Calculated properties

crystal & case & method & d$_{avg}$ of the bonds involved in the stretching mode [Å] \\
\hline
α-cristobalite SiO$_2$(101) with a single-silanol density of 4.9 nm⁻² & band of the O-H stretch of hydrogen-bonded OH bonded to Si (one mode per cell) at the reacting site before the step O-Ru(C5H5)* + H2O → O-Ru(OH)* + CpH (earlier: RuCp2 binds at O-H and loses Cp as CpH), 1.6 nm² cell & GGA-PBEsol & 0.996 \\